Relaxed structures from a DFT study of In on P's site near the interface of pseudomorphic In0.5Ga0.5As on InP(001)

They can include metastable forms and reference structures, such as a clean host or a free molecule. Learned potentials proposed many of the starting structures, and made any amorphous part.

A periodic cell (As112Ga48In145P79, net moment 2 μB), relaxed in HSE06:
384
Lattice="11.8138 11.8138 0 -11.8138 11.8138 0 0 0 35.5036" pbc="T T T"
As 1.535 10.241 0.75
As -1.538 1.563 0.758
As 1.534 4.332 0.752
As -7.444 7.47 0.759
As -1.537 7.471 0.751
As 4.371 7.471 0.75
As -4.373 10.24 0.753
As 7.441 10.241 0.753
As -7.442 13.376 0.757
As -1.535 13.378 0.751
As 4.37 13.378 0.751
As -4.37 16.147 0.757
As 1.535 16.148 0.753
As 7.439 16.146 0.758
As -1.534 19.285 0.757
As 1.533 22.05 0.77
In 0 5.904 2.183
In 5.907 5.905 2.185
Ga -2.953 8.857 2.234
Ga 2.954 8.857 2.232
Ga 8.86 8.858 2.237
In -5.905 11.809 2.187
In 0.001 11.81 2.183
In 5.906 11.811 2.184
In 11.811 11.812 2.192
Ga -8.86 14.764 2.236
Ga -2.951 14.763 2.237
Ga 2.954 14.763 2.235
Ga 8.859 14.764 2.239
In 0.002 17.717 2.188
In 5.907 17.717 2.189
Ga 2.955 20.667 2.245
As -1.598 4.453 3.677
As 4.309 4.453 3.676
As -4.309 7.358 3.677
As 1.597 7.359 3.674
As -7.502 10.358 3.681
As -1.596 10.359 3.675
As 4.309 10.359 3.675
As 10.214 10.358 3.681
As -10.217 13.266 3.679
As -4.308 13.264 3.677
As 1.597 13.264 3.676
As 7.502 13.264 3.679
As -1.596 16.265 3.678
As 4.309 16.264 3.679
As -4.31 19.172 3.677
As 1.597 19.168 3.683
In 0 2.954 5.122
In -5.904 8.859 5.124
In 0.002 8.86 5.12
In 5.906 8.861 5.12
In -5.905 14.767 5.119
In 0.002 14.765 5.122
In 5.907 14.766 5.124
In 0 20.673 5.123
Ga -2.952 5.907 5.164
Ga 2.954 5.908 5.162
Ga -8.859 11.814 5.165
Ga -2.951 11.813 5.163
Ga 2.954 11.813 5.163
Ga 8.859 11.813 5.165
Ga -2.953 17.72 5.164
Ga 2.955 17.717 5.168
As -4.323 4.423 6.611
As 1.584 4.426 6.608
As -1.583 7.393 6.61
As 4.322 7.393 6.609
As -10.229 10.33 6.61
As -4.32 10.33 6.61
As 1.584 10.33 6.61
As 7.489 10.33 6.611
As -7.49 13.301 6.609
As -1.583 13.298 6.611
As 4.322 13.298 6.612
As 10.229 13.3 6.61
As -4.323 16.236 6.61
As 1.584 16.234 6.612
As -1.585 19.205 6.611
As 4.324 19.205 6.611
In 0 0.003 8.075
Ga -2.953 2.956 8.078
Ga 2.955 2.959 8.074
In -5.905 5.908 8.079
In 0.002 5.911 8.077
In 5.907 5.91 8.075
Ga -8.859 8.862 8.077
Ga -2.951 8.863 8.078
Ga 2.954 8.863 8.079
Ga 8.859 8.862 8.077
In -5.903 11.817 8.074
In 0.002 11.816 8.079
In 5.907 11.815 8.079
Ga -2.952 14.769 8.077
Ga 2.954 14.768 8.081
In 0.001 17.721 8.077
As -1.59 4.434 9.543
As 4.315 4.435 9.543
As -4.313 7.388 9.544
As 1.592 7.388 9.546
As -7.495 10.341 9.54
As -1.59 10.34 9.546
As 4.315 10.34 9.547
As 10.221 10.341 9.541
As -10.222 13.298 9.538
As -4.314 13.293 9.544
As 1.592 13.293 9.548
As 7.499 13.294 9.545
As -1.591 16.246 9.544
As 4.316 16.246 9.546
As -4.317 19.201 9.543
As 1.592 19.2 9.542
In 0.003 2.959 11.009
Ga -2.95 5.913 11.01
Ga 2.955 5.912 11.012
In -5.904 8.867 11.009
In 0.002 8.866 11.014
In 5.908 8.864 11.013
Ga -8.857 11.823 11.001
Ga -2.952 11.819 11.012
Ga 2.955 11.818 11.015
Ga 8.862 11.818 11.01
In -5.906 14.773 11.008
In 0.001 14.772 11.014
In 5.908 14.771 11.013
Ga -2.953 17.725 11.008
Ga 2.955 17.726 11.011
In -0.001 20.677 11.006
As -4.32 4.445 12.476
As 1.586 4.444 12.479
As -1.582 7.381 12.48
As 4.323 7.381 12.481
As -10.228 10.356 12.461
As -4.322 10.351 12.48
As 1.585 10.351 12.482
As 7.492 10.35 12.479
As -7.491 13.289 12.474
As -1.584 13.289 12.482
As 4.324 13.288 12.482
As 10.233 13.288 12.475
As -4.324 16.259 12.475
As 1.584 16.259 12.479
As -1.585 19.195 12.475
As 4.324 19.198 12.475
Ga -2.949 2.961 13.92
Ga 2.957 2.959 13.925
Ga -8.862 8.879 13.91
Ga -2.951 8.867 13.927
Ga 2.956 8.868 13.929
Ga 8.862 8.865 13.924
Ga -2.956 14.778 13.924
Ga 2.956 14.778 13.927
In -5.903 5.916 13.962
In 0.003 5.913 13.969
In 5.909 5.912 13.968
In -11.806 11.818 13.958
In -5.908 11.823 13.965
In 0.002 11.822 13.971
In 5.91 11.82 13.97
In -0.001 17.729 13.966
As -1.594 4.412 15.412
As 4.312 4.412 15.413
As -4.308 7.414 15.412
As 1.599 7.414 15.416
As -7.509 10.325 15.405
As -1.597 10.322 15.415
As 4.312 10.322 15.416
As 10.227 10.319 15.402
As -10.212 13.315 15.408
As -4.315 13.327 15.409
As 1.599 13.325 15.414
As 7.513 13.323 15.408
As -1.602 16.232 15.411
As 4.313 16.236 15.408
As -4.309 19.227 15.413
As 1.593 19.249 15.394
Ga -2.957 11.828 16.847
Ga 8.877 11.821 16.841
Ga 2.955 17.759 16.826
In 0.002 2.95 16.897
Ga -2.95 5.913 16.853
Ga 2.959 5.915 16.855
In -5.915 8.869 16.892
In 0.003 8.87 16.907
In 5.909 8.865 16.907
Ga -8.861 11.819 16.859
Ga 2.96 11.83 16.855
In -5.908 14.775 16.912
In -0.003 14.78 16.901
In 5.917 14.781 16.895
Ga -2.956 17.729 16.86
In -0.002 20.682 16.91
As -4.366 4.531 18.34
As 1.546 4.51 18.326
As -1.532 7.297 18.339
As 4.373 7.298 18.342
As -10.279 10.435 18.344
As -4.39 10.447 18.32
As 1.54 10.44 18.336
As 7.465 10.434 18.316
As -7.444 13.205 18.345
As -1.544 13.212 18.331
As 4.384 13.218 18.329
As 10.284 13.202 18.338
As -4.376 16.345 18.346
As 1.522 16.395 18.291
As -1.543 19.118 18.345
As 4.373 19.118 18.335
In 2.972 14.856 19.818
In -0.002 0.002 19.95
In -2.946 2.959 19.895
In 2.954 2.956 19.908
In -5.899 5.924 19.939
In 0.005 5.886 19.92
In -8.86 8.866 19.899
In -2.98 8.87 19.863
In 2.971 8.889 19.896
In 8.849 8.867 19.906
In -5.91 11.82 19.95
In 0.011 11.841 19.926
In 5.944 11.828 19.91
In -2.955 14.776 19.901
In -0.005 17.733 19.945
In 5.903 5.915 19.953
P 1.459 13.442 21.278
P 1.47 1.499 21.404
P -1.465 4.412 21.399
P -4.428 7.415 21.398
P 1.496 7.376 21.365
P 7.358 7.423 21.41
P -7.377 10.319 21.402
P -1.501 10.34 21.353
P 4.474 10.351 21.356
P -4.435 13.315 21.401
P 7.387 13.323 21.393
P -7.38 16.227 21.406
P -1.482 16.241 21.399
P 4.447 16.242 21.388
P 1.47 19.225 21.4
P -1.475 22.133 21.402
In 2.961 11.96 22.682
In -0.141 8.723 22.754
In -0.003 2.951 22.9
In -2.972 5.886 22.855
In 2.962 5.906 22.884
In -5.908 8.86 22.894
In 5.876 8.879 22.908
In -8.861 11.814 22.863
In -2.961 11.813 22.863
In 8.853 11.816 22.859
In -5.909 14.767 22.896
In 0.007 14.789 22.881
In 5.92 14.785 22.888
In -2.965 17.736 22.856
In 2.957 17.726 22.852
In -0.004 20.676 22.897
In 1.549 10.357 24.337
P -1.498 13.312 24.34
P 4.438 13.304 24.318
P -4.426 16.251 24.348
P 1.483 16.26 24.349
P -4.426 4.437 24.362
P 1.482 4.429 24.359
P -1.51 7.336 24.374
P 4.435 7.361 24.383
P -10.334 10.344 24.354
P -4.428 10.344 24.354
P 7.383 10.345 24.353
P -7.388 13.283 24.355
P 10.327 13.281 24.354
P -1.486 19.193 24.354
P 4.426 19.191 24.352
In 0.002 5.879 25.847
In -8.862 8.86 25.826
In -2.967 8.858 25.829
In 8.852 8.859 25.829
In -5.909 11.814 25.833
In 5.875 11.799 25.813
In 11.809 11.811 25.829
In -8.859 14.761 25.837
In -2.967 14.784 25.832
In 2.962 14.765 25.802
In 8.847 14.751 25.833
In -5.897 17.706 25.837
In -0.002 17.723 25.826
In 5.902 17.718 25.832
In 2.951 8.719 25.993
In -0.138 11.932 25.988
P -1.488 4.409 27.311
P -4.435 7.378 27.308
P -7.383 10.334 27.304
P 4.456 10.307 27.339
P 10.334 10.334 27.302
P -10.34 13.283 27.306
P -4.425 13.283 27.307
P 1.498 13.321 27.341
P 7.361 13.271 27.296
P -7.375 16.228 27.315
P -1.471 16.242 27.306
P 4.426 16.238 27.3
P -4.426 19.19 27.311
P 1.474 19.197 27.301
P 1.456 7.266 27.419
P -1.518 10.309 27.361
In -0.006 2.937 28.785
In -2.958 5.896 28.782
In 0.002 8.834 28.806
In 5.932 8.849 28.809
In -5.913 8.854 28.78
In -8.862 11.808 28.781
In -2.986 11.808 28.82
In 2.964 11.789 28.785
In 8.85 11.806 28.775
In -5.902 14.754 28.786
In 0.001 14.789 28.806
In 5.901 14.758 28.773
In -2.949 17.716 28.784
In 2.952 17.718 28.774
In -0.003 20.672 28.776
In 2.967 5.828 28.854
P 1.47 4.368 30.301
P -1.495 7.373 30.27
P 4.434 7.373 30.267
P -4.447 10.314 30.278
P 1.482 10.319 30.259
P 7.405 10.325 30.275
P -7.389 13.286 30.259
P -1.482 13.294 30.257
P 4.424 13.29 30.255
P 10.323 13.284 30.254
P -4.421 16.229 30.256
P 1.489 16.248 30.27
P 7.381 16.226 30.251
P -1.478 19.201 30.256
P 4.421 19.198 30.253
P 1.48 22.138 30.252
In -0.006 5.891 31.719
In 2.957 8.846 31.748
In -5.919 11.806 31.725
In 0 11.806 31.71
In 5.907 11.809 31.71
In 2.956 14.76 31.747
In 8.856 14.759 31.744
In -5.899 17.708 31.72
In 0 17.726 31.719
In 5.903 17.713 31.706
In 2.951 20.669 31.745
In -0.004 23.618 31.709
In -2.96 8.847 31.758
In -8.858 14.731 31.777
In -2.953 14.763 31.751
In -2.942 20.666 31.759
P -1.479 4.439 33.209
P 4.439 4.438 33.209
P -4.444 7.35 33.209
P 1.469 7.352 33.203
P -7.387 10.348 33.213
P -1.473 10.351 33.202
P 4.436 10.351 33.201
P 10.348 10.353 33.213
P -10.35 13.243 33.221
P -4.436 13.263 33.205
P 1.47 13.263 33.201
P 7.376 13.264 33.205
P -1.469 16.262 33.205
P 4.435 16.26 33.204
P -4.43 19.168 33.209
P 1.473 19.176 33.21
In -0.004 2.944 34.658
In -2.958 5.898 34.704
In 2.954 5.898 34.7
In -5.91 8.852 34.658
In 0 8.854 34.651
In 5.908 8.855 34.652
In -8.865 11.798 34.718
In -2.953 11.808 34.701
In 2.954 11.807 34.697
In 8.86 11.81 34.702
In -5.904 14.76 34.661
In 0.002 14.762 34.653
In 5.907 14.763 34.654
In -2.95 17.714 34.707
In 2.955 17.716 34.702
In 0.004 20.671 34.663

A periodic cell (As112Ga48In145P79, charge -1, net moment 1 μB), relaxed in HSE06:
384
Lattice="11.8138 11.8138 0 -11.8138 11.8138 0 0 0 35.5036" pbc="T T T"
As -1.537 7.471 0.748
As 4.371 7.472 0.748
As 1.534 10.241 0.746
As -1.536 13.377 0.749
As 4.369 13.377 0.749
As -1.539 1.565 0.758
As 1.534 4.335 0.751
As -7.445 7.468 0.758
As -4.373 10.24 0.751
As 7.441 10.241 0.752
As -7.443 13.376 0.758
As -4.371 16.147 0.758
As 1.534 16.145 0.752
As 7.438 16.146 0.756
As -1.534 19.284 0.759
As 1.532 22.049 0.775
Ga 2.952 2.952 2.234
In -0.001 5.905 2.18
In 5.906 5.906 2.182
Ga -2.953 8.857 2.231
Ga 2.953 8.858 2.229
Ga 8.859 8.858 2.235
In -5.905 11.808 2.185
In 0.001 11.81 2.179
In 5.906 11.812 2.181
In 11.809 11.812 2.191
Ga -2.951 14.762 2.235
Ga 2.954 14.762 2.232
Ga 8.858 14.765 2.237
In 0.002 17.715 2.186
In 5.906 17.716 2.187
Ga 2.956 20.666 2.246
As -1.598 4.454 3.676
As 4.309 4.454 3.675
As -4.309 7.358 3.677
As 1.596 7.36 3.673
As -7.501 10.358 3.682
As -1.597 10.359 3.674
As 4.308 10.359 3.674
As 10.212 10.358 3.682
As -10.218 13.267 3.679
As -4.308 13.264 3.677
As 1.596 13.263 3.675
As 7.501 13.264 3.678
As -1.597 16.264 3.678
As 4.308 16.263 3.678
As -4.311 19.172 3.677
As 1.597 19.167 3.683
In -0.001 2.955 5.121
In -5.903 8.858 5.124
In 0.001 8.861 5.119
In 5.905 8.861 5.119
In -5.906 14.768 5.118
In 0.002 14.765 5.121
In 5.906 14.766 5.123
In -0.001 20.673 5.123
Ga -2.953 5.907 5.164
Ga 2.953 5.909 5.16
Ga -8.859 11.814 5.164
Ga -2.95 11.812 5.162
Ga 2.953 11.813 5.162
Ga 8.857 11.814 5.165
Ga -2.954 17.72 5.162
Ga 2.954 17.716 5.167
As -4.323 4.423 6.611
As 1.584 4.427 6.608
As -1.583 7.394 6.61
As 4.321 7.394 6.609
As -10.23 10.33 6.61
As -4.319 10.33 6.61
As 1.584 10.33 6.61
As 7.487 10.33 6.611
As -7.49 13.301 6.609
As -1.583 13.298 6.611
As 4.321 13.298 6.612
As 10.228 13.301 6.61
As -4.323 16.237 6.61
As 1.584 16.234 6.613
As -1.586 19.205 6.611
As 4.324 19.204 6.612
In 0 0.004 8.076
Ga -2.953 2.957 8.079
Ga 2.955 2.96 8.074
In -5.905 5.908 8.081
In 0.002 5.912 8.078
In 5.907 5.91 8.076
Ga -8.859 8.862 8.077
Ga -2.95 8.864 8.079
Ga 2.954 8.863 8.079
Ga 8.858 8.863 8.077
In -5.903 11.818 8.074
In 0.002 11.816 8.08
In 5.906 11.815 8.08
Ga -2.952 14.769 8.078
Ga 2.954 14.767 8.081
In 0 17.721 8.078
As -1.59 4.436 9.543
As 4.314 4.436 9.543
As -4.313 7.388 9.544
As 1.592 7.389 9.547
As -7.495 10.341 9.539
As -1.59 10.341 9.548
As 4.314 10.34 9.548
As 10.219 10.341 9.54
As -10.222 13.299 9.538
As -4.314 13.294 9.545
As 1.592 13.293 9.549
As 7.498 13.295 9.545
As -1.591 16.246 9.545
As 4.316 16.246 9.546
As -4.317 19.202 9.544
As 1.592 19.2 9.543
In 0.003 2.962 11.011
Ga -2.95 5.914 11.012
Ga 2.955 5.913 11.014
In -5.904 8.868 11.012
In 0.002 8.866 11.018
In 5.907 8.865 11.017
Ga -8.856 11.824 11
Ga -2.952 11.819 11.015
Ga 2.954 11.818 11.018
Ga 8.861 11.819 11.012
In -5.906 14.774 11.01
In 0 14.772 11.017
In 5.907 14.771 11.016
Ga -2.954 17.725 11.009
Ga 2.954 17.725 11.013
In -0.003 20.678 11.006
As -4.32 4.446 12.475
As 1.585 4.446 12.481
As -1.583 7.382 12.482
As 4.322 7.382 12.483
As -10.228 10.357 12.457
As -4.322 10.352 12.481
As 1.585 10.352 12.485
As 7.492 10.351 12.48
As -7.492 13.29 12.474
As -1.584 13.288 12.483
As 4.324 13.287 12.484
As 10.232 13.29 12.474
As -4.324 16.26 12.475
As 1.585 16.258 12.481
As -1.585 19.194 12.474
As 4.324 19.198 12.475
Ga -2.949 2.963 13.923
Ga 2.957 2.962 13.928
Ga -8.866 8.878 13.909
Ga -2.952 8.869 13.932
Ga 2.955 8.868 13.936
Ga 8.862 8.865 13.926
Ga -2.956 14.778 13.926
Ga 2.955 14.775 13.932
In 0.012 0.01 13.956
In -5.902 5.917 13.966
In 0.004 5.917 13.976
In 5.909 5.913 13.973
In -5.908 11.825 13.969
In 0.002 11.822 13.978
In 5.911 11.82 13.976
In -0.002 17.729 13.969
As -1.595 4.415 15.413
As 4.311 4.414 15.415
As -4.309 7.415 15.414
As 1.597 7.418 15.422
As -7.518 10.327 15.4
As -1.597 10.322 15.419
As 4.312 10.322 15.42
As 10.238 10.318 15.394
As -10.216 13.324 15.41
As -4.315 13.328 15.41
As 1.599 13.324 15.42
As 7.515 13.325 15.408
As -1.601 16.231 15.411
As 4.315 16.234 15.409
As -4.31 19.229 15.415
As 1.596 19.245 15.395
Ga 8.891 11.821 16.832
Ga 2.953 17.75 16.833
In 0.004 2.964 16.909
Ga -2.949 5.916 16.861
Ga 2.96 5.918 16.863
In -5.928 8.869 16.888
In 0.002 8.874 16.921
In 5.907 8.866 16.917
Ga -8.866 11.824 16.859
Ga -2.958 11.83 16.853
Ga 2.96 11.826 16.868
In -5.909 14.777 16.915
In -0.006 14.778 16.908
In 5.915 14.78 16.902
Ga -2.956 17.729 16.861
In 0.002 20.68 16.91
As -4.366 4.532 18.341
As 1.535 4.534 18.34
As -1.536 7.3 18.345
As 4.366 7.303 18.349
As -10.279 10.435 18.345
As 1.54 10.441 18.349
As 7.489 10.432 18.299
As -4.41 10.451 18.306
As -7.455 13.213 18.343
As -1.541 13.209 18.336
As 4.387 13.216 18.334
As 10.288 13.207 18.337
As -4.376 16.347 18.345
As 1.53 16.379 18.3
As -1.533 19.112 18.341
As 4.37 19.115 18.335
In 2.957 14.825 19.849
In -2.936 2.968 19.9
In 2.949 2.971 19.91
In -5.907 5.917 19.946
In -8.863 8.862 19.904
In -3.005 8.874 19.853
In 2.963 8.885 19.923
In 8.861 8.864 19.903
In -5.922 11.824 19.945
In 5.977 11.83 19.893
In -2.957 14.775 19.902
In -0.002 17.721 19.947
In 0.001 0.007 19.953
In 0.017 5.928 19.957
In 5.904 5.919 19.957
In 0.012 11.843 19.951
P 4.54 10.329 21.314
P -1.556 10.358 21.323
P 1.495 13.384 21.325
P 1.469 1.507 21.405
P -1.462 4.426 21.401
P 4.417 4.435 21.408
P -4.438 7.413 21.395
P 1.454 7.443 21.422
P 7.384 7.41 21.403
P -7.383 10.319 21.402
P -4.463 13.331 21.39
P 7.399 13.328 21.392
P -1.466 16.22 21.399
P 4.445 16.231 21.391
P 1.47 19.217 21.401
P -1.468 22.134 21.402
In 3.03 11.852 22.717
In -0.189 8.857 22.835
In 0 2.967 22.905
In -2.973 5.896 22.864
In 2.951 5.949 22.889
In -5.911 8.86 22.899
In 5.899 8.864 22.903
In -8.863 11.819 22.864
In -2.983 11.836 22.856
In 8.858 11.818 22.862
In 0.012 14.748 22.888
In -5.924 14.786 22.895
In 5.926 14.782 22.897
In -2.951 17.718 22.854
In 2.952 17.71 22.858
In -0.002 20.671 22.898
P -1.539 13.325 24.342
P 4.46 13.299 24.317
P -4.422 16.249 24.346
P 1.482 16.239 24.35
P -4.424 4.439 24.362
P 1.483 4.448 24.36
P -1.531 7.344 24.376
P 4.48 7.342 24.382
P -10.334 10.344 24.354
P -4.433 10.345 24.355
P 7.393 10.344 24.354
In 1.556 10.358 24.357
P -7.392 13.289 24.356
P 10.333 13.288 24.354
P -1.481 19.185 24.354
P 4.421 19.185 24.352
In -0.002 0.002 25.829
In -2.954 2.953 25.836
In 2.954 2.963 25.834
In 0.017 5.923 25.847
In -2.984 8.848 25.845
In 8.857 8.855 25.828
In -5.911 11.816 25.831
In 5.89 11.806 25.821
In 2.94 14.714 25.804
In -2.976 14.782 25.831
In -5.88 17.699 25.837
In -0.001 17.706 25.824
In 5.886 17.7 25.834
In 2.95 20.668 25.827
In 3.034 8.801 25.93
In -0.19 11.788 25.866
P 1.475 1.478 27.305
P -1.473 4.43 27.307
P -4.461 7.363 27.314
P -7.388 10.334 27.304
P 1.44 13.25 27.282
P -4.438 13.287 27.314
P 7.382 13.282 27.3
P -7.376 16.237 27.318
P -1.471 16.232 27.309
P 4.407 16.212 27.293
P -4.414 19.185 27.318
P 1.473 19.188 27.301
P -1.474 22.147 27.303
P 1.501 7.323 27.374
P -1.571 10.303 27.392
P 4.512 10.316 27.375
In 2.951 11.791 28.749
In -0.003 2.952 28.781
In -2.96 5.899 28.779
In 2.954 5.859 28.83
In -5.924 8.85 28.783
In 0.005 8.837 28.774
In 5.962 8.851 28.828
In -8.864 11.812 28.778
In -3.01 11.805 28.833
In 8.86 11.81 28.777
In 0.013 14.746 28.77
In -5.911 14.758 28.786
In 5.899 14.753 28.768
In -2.939 17.71 28.784
In 2.947 17.7 28.77
In 0 20.667 28.773
P 1.481 10.319 30.247
P 4.416 13.284 30.243
P 7.38 16.225 30.25
P 1.476 4.383 30.294
P -1.49 7.378 30.26
P 4.44 7.375 30.266
P -4.47 10.311 30.293
P 7.43 10.329 30.293
P -7.394 13.288 30.264
P -1.488 13.291 30.256
P 10.332 13.291 30.255
P -4.421 16.228 30.258
P 1.478 16.227 30.257
P -1.473 19.199 30.261
P 4.409 19.189 30.253
P 1.48 22.138 30.253
In -0.008 5.895 31.71
In -2.96 8.846 31.747
In 2.956 8.851 31.733
In -5.933 11.805 31.733
In -0.001 11.802 31.695
In 5.905 11.81 31.699
In -2.952 14.76 31.746
In 2.956 14.755 31.736
In 8.855 14.76 31.74
In -5.899 17.71 31.716
In 0.004 17.712 31.71
In 5.901 17.711 31.702
In 2.946 20.664 31.744
In 0 23.622 31.707
In -8.862 14.741 31.771
In -2.927 20.666 31.769
P -1.479 4.441 33.207
P 4.44 4.44 33.21
P -4.445 7.349 33.206
P 1.47 7.355 33.197
P -7.397 10.345 33.22
P -1.474 10.35 33.198
P 4.436 10.351 33.197
P -10.349 13.249 33.222
P -4.44 13.263 33.206
P 1.469 13.26 33.196
P 7.374 13.264 33.202
P -1.47 16.259 33.206
P 4.433 16.256 33.201
P -4.428 19.168 33.21
P 1.469 19.168 33.209
P -1.455 22.17 33.221
In -0.001 8.854 34.644
In 5.908 8.856 34.646
In 0.003 14.758 34.647
In 5.906 14.762 34.65
In -0.005 2.947 34.655
In -2.959 5.898 34.7
In 2.952 5.902 34.694
In -5.911 8.85 34.655
In -8.87 11.8 34.719
In -2.954 11.806 34.695
In 2.953 11.807 34.69
In 8.859 11.811 34.698
In -5.905 14.76 34.659
In -2.95 17.713 34.705
In 2.955 17.713 34.699
In 0.009 20.667 34.665
